{"compound": "HfAgIn", "space_group": "Pmmn, #59", "method": "DFT-r2SCAN", "colour CIELAB (L*)": 76, "colour CIELAB (a*)": -3, "colour CIELAB (b*)": 3, "colour CIELAB (C*)": 4}
{"compound": "Ba2AuZn", "space_group": "Amm2", "method": "DFT-r2SCAN", "colour CIELAB (L*)": 82, "colour CIELAB (a*)": 1, "colour CIELAB (b*)": 18, "colour CIELAB (C*)": 18}
{"compound": "Hf4C2Bi", "space_group": "R-3m, #166", "method": "DFT-r2SCAN", "colour CIELAB (L*)": 75, "colour CIELAB (a*)": 2, "colour CIELAB (b*)": 17, "colour CIELAB (C*)": 17}
{"compound": "Pd2Ag3Au", "space_group": "Cmmm", "method": "DFT-r2SCAN", "colour CIELAB (L*)": 79, "colour CIELAB (a*)": 2, "colour CIELAB (b*)": 4, "colour CIELAB (C*)": 4}
{"compound": "CrNi7", "space_group": "Fm-3m, #225", "method": "DFT-r2SCAN", "colour CIELAB (L*)": 84, "colour CIELAB (a*)": -1, "colour CIELAB (b*)": 6, "colour CIELAB (C*)": 6}
{"compound": "BaNiPdGe2", "space_group": "I-4m2, #119", "method": "DFT-r2SCAN", "colour CIELAB (L*)": 72, "colour CIELAB (a*)": 9, "colour CIELAB (b*)": 2, "colour CIELAB (C*)": 9}
{"compound": "Zr2MnAl", "space_group": "P4/mmm, #123", "method": "DFT-r2SCAN", "colour CIELAB (L*)": 78, "colour CIELAB (a*)": 5, "colour CIELAB (b*)": 5, "colour CIELAB (C*)": 7}
{"compound": "Sr2Pd", "space_group": "C2/m, #12", "method": "r2SCAN+rVV10", "colour CIELAB (L*)": 77, "colour CIELAB (a*)": 3, "colour CIELAB (b*)": 12, "colour CIELAB (C*)": 12}
{"compound": "ScHfAu2Ga2", "space_group": "P-6m2, #187", "method": "DFT-r2SCAN", "colour CIELAB (L*)": 77, "colour CIELAB (a*)": -2, "colour CIELAB (b*)": 8, "colour CIELAB (C*)": 8}
{"compound": "Mg3Ni9C2P", "space_group": "P-3m1, #164", "method": "DFT-r2SCAN", "colour CIELAB (L*)": 77, "colour CIELAB (a*)": 2, "colour CIELAB (b*)": 13, "colour CIELAB (C*)": 13}
{"compound": "La2NiPdGe2", "space_group": "P-6m2, #187", "method": "DFT-r2SCAN", "colour CIELAB (L*)": 71, "colour CIELAB (a*)": 7, "colour CIELAB (b*)": 5, "colour CIELAB (C*)": 8}
{"compound": "Sc3MoB7", "space_group": "Cmcm, #63", "method": "DFT-r2SCAN", "colour CIELAB (L*)": 73, "colour CIELAB (a*)": 0.00, "colour CIELAB (b*)": 2, "colour CIELAB (C*)": 2}
{"compound": "Sr2LaTe3", "space_group": "P-3m1", "method": "r2SCAN+rVV10", "colour CIELAB (L*)": 43, "colour CIELAB (a*)": -2, "colour CIELAB (b*)": -19, "colour CIELAB (C*)": 19}
{"compound": "SrMg2InGa", "space_group": "I4mm, #107", "method": "DFT-r2SCAN", "colour CIELAB (L*)": 83, "colour CIELAB (a*)": -2, "colour CIELAB (b*)": 18, "colour CIELAB (C*)": 18}
{"compound": "Sc3SbTe2", "space_group": "Immm, #71", "method": "r2SCAN+rVV10", "colour CIELAB (L*)": 61, "colour CIELAB (a*)": 1, "colour CIELAB (b*)": -5, "colour CIELAB (C*)": 5}
{"compound": "TaIr5Ga4", "space_group": "P4/mmm, #123", "method": "DFT-r2SCAN", "colour CIELAB (L*)": 75, "colour CIELAB (a*)": 1, "colour CIELAB (b*)": 2, "colour CIELAB (C*)": 2}
{"compound": "Ni6CuZn", "space_group": "P-6m2", "method": "DFT-r2SCAN", "colour CIELAB (L*)": 85, "colour CIELAB (a*)": -1, "colour CIELAB (b*)": 7, "colour CIELAB (C*)": 7}
{"compound": "Ti3Ni2IrAl3", "space_group": "P-62m, #189", "method": "DFT-r2SCAN", "colour CIELAB (L*)": 79, "colour CIELAB (a*)": -2, "colour CIELAB (b*)": 4, "colour CIELAB (C*)": 4}
{"compound": "MgRh2Zn", "space_group": "P4/mmm", "method": "DFT-r2SCAN", "colour CIELAB (L*)": 75, "colour CIELAB (a*)": 2, "colour CIELAB (b*)": -2, "colour CIELAB (C*)": 3}
{"compound": "PdPt9In2", "space_group": "P4/mmm, #123", "method": "DFT-r2SCAN", "colour CIELAB (L*)": 85, "colour CIELAB (a*)": -1, "colour CIELAB (b*)": 6, "colour CIELAB (C*)": 6}
{"compound": "Mg5Zn2Ga5", "space_group": "C2/m, #12", "method": "DFT-r2SCAN", "colour CIELAB (L*)": 90, "colour CIELAB (a*)": -2, "colour CIELAB (b*)": -1, "colour CIELAB (C*)": 2}
{"compound": "Pd8In2Sn", "space_group": "Immm, #71", "method": "DFT-r2SCAN", "colour CIELAB (L*)": 82, "colour CIELAB (a*)": -1, "colour CIELAB (b*)": 3, "colour CIELAB (C*)": 3}
{"compound": "Y4PdIn3", "space_group": "P4/mmm, #123", "method": "DFT-r2SCAN", "colour CIELAB (L*)": 78, "colour CIELAB (a*)": -2, "colour CIELAB (b*)": -2, "colour CIELAB (C*)": 3}
{"compound": "Ba2Au4Zn3Sn", "space_group": "P-4m2, #115", "method": "DFT-r2SCAN", "colour CIELAB (L*)": 85, "colour CIELAB (a*)": 0.00, "colour CIELAB (b*)": 0.00, "colour CIELAB (C*)": 1}
{"compound": "TmPt2B", "space_group": "P6_222, #180", "method": "DFT-r2SCAN", "colour CIELAB (L*)": 76, "colour CIELAB (a*)": -4, "colour CIELAB (b*)": 6, "colour CIELAB (C*)": 7}
{"compound": "HfTi2NbN4", "space_group": "P2/m, #10", "method": "DFT-r2SCAN", "colour CIELAB (L*)": 92, "colour CIELAB (a*)": -4, "colour CIELAB (b*)": 23, "colour CIELAB (C*)": 23}
{"compound": "NiCuZn4", "space_group": "C2/m, #12", "method": "DFT-r2SCAN", "colour CIELAB (L*)": 77, "colour CIELAB (a*)": 4, "colour CIELAB (b*)": -4, "colour CIELAB (C*)": 6}
{"compound": "VIr", "space_group": "Cmmm, #65", "method": "DFT-r2SCAN", "colour CIELAB (L*)": 83, "colour CIELAB (a*)": -1, "colour CIELAB (b*)": -1, "colour CIELAB (C*)": 1}
{"compound": "Ca3Y3Sn4", "space_group": "Amm2, #38", "method": "DFT-r2SCAN", "colour CIELAB (L*)": 75, "colour CIELAB (a*)": -3, "colour CIELAB (b*)": 3, "colour CIELAB (C*)": 4}
{"compound": "CaAu3Al7", "space_group": "R-3c, #167", "method": "DFT-r2SCAN", "colour CIELAB (L*)": 80, "colour CIELAB (a*)": 2, "colour CIELAB (b*)": -2, "colour CIELAB (C*)": 3}
{"compound": "Y3Au4Al7", "space_group": "C2/m, #12", "method": "DFT-r2SCAN", "colour CIELAB (L*)": 80, "colour CIELAB (a*)": 0.00, "colour CIELAB (b*)": 5, "colour CIELAB (C*)": 5}
{"compound": "BaSn4", "space_group": "Cmcm, #63", "method": "DFT-r2SCAN", "colour CIELAB (L*)": 88, "colour CIELAB (a*)": 0.00, "colour CIELAB (b*)": 3, "colour CIELAB (C*)": 3}